Calculated properties

r²SCAN+rVV10 shifted to the HSE06 gap run on RbSr3Br7 [C2/m, monoclinic] finished: refractive index at long wavelengths = 1.75, electronic permittivity = 3.07, refractive index at 589 nm = 1.78, birefringence at long wavelengths = 0.021, birefringence at 589 nm = 0.024, Abbe number = 35